First-principles data

Within PBEsol+SOC, Ta2NbGe3C6 (P3m1) is found to have a density of states within about 0.4 eV of the Fermi level of 0.347 states/eV per atom. Within GGA-PBEsol, TaCr5 (Cmmm) is found to have a density of 9.941 g/cm³, a mean distance to the nearest neighbour of 2.436 Å, a lattice constant a of 4.135 Å, a lattice constant b of 12.24 Å, a lattice constant c of 2.911 Å and a mean distance from the Ta site to its 8 nearest neighbours of 2.560 Å. Within GGA-PBEsol, ordered RhCoHgAl0.75Ga0.25 (P-43m) (external pressure of 6 GPa) is found to have a lattice constant a of 6.043 Å, a density of 12.04 g/cm³, a mean distance to the nearest neighbour of 2.614 Å, a shortest distance from Rh to its first shell of neighbours of 2.615 Å, a longest distance from Rh to its first shell of neighbours of 2.619 Å and a change in volume of -2.984 %. Within r²SCAN+rVV10, Sc2ZnGeO5 (P3m1) is found to have a mean electron mass of 0.52 electron masses. intermetallic Co5Pd (P-3m1) was studied in HSE, where its computed band gap equals 0.0 eV. SrPb2Te3 (strontium lead telluride) (P-3m1) was studied in GGA-PBEsol, where its extinction coefficient at 193 nm equals 1.436. Within MN12-SX, Cu9In4 (P-43m) (at 7.5 GPa) is found to have a density of states within about 0.4 eV of the Fermi level of 0.138 states/eV per atom. Pb2MgSTeSe (Cm) was studied in r²SCAN, where its transverse speed of sound in a polycrystal equals 1.797 km/s and its elastic Debye temperature equals 196.5 K. gamma-ZrH (biaxially strained by +1.6% in the (001) plane) was studied in LDA (remark: doubtful), where its mean Fermi velocity equals 3.253 10⁵ m/s. CuAlSiTe4 (I-4) was studied in GGA-PBEsol, where its elastic Debye temperature equals 213.8 K. intermetallic Co3Ni (P6_3/mmc) (-1.6% strain applied along the [1-100] axis) was studied in MEAM (force field), where its volume equals 11 Å³ per atom. ordered Si0.5Ge0.5O2 (P2_1) was studied in SevenNet-0 (machine-learned potential), where its volume equals 16 Å³ per atom. Within LDA, intermetallic Ba2Sr2Zn (I4/mmm) (+0.75% strain applied along the [100] axis) is found to have a computed band gap of 0.0 eV. Within SevenNet-0 (machine-learned potential), Mn5Cr (Cmmm) is found to have an energy of formation of 0.0 eV per atom. intermetallic W3VMn8 (P3m1) (under biaxial strain of +2.4% in the (0001) plane, other dimensions fixed) was studied in r²SCAN (remark: doubtful), where its energy relative to the unstrained cell equals 28.16 meV/atom. Zr2HfSn2Se10 (zirconium hafnium tin selenide) (P3m1) was studied in rev-vdW-DF2, where its volume equals 26 Å³ per atom.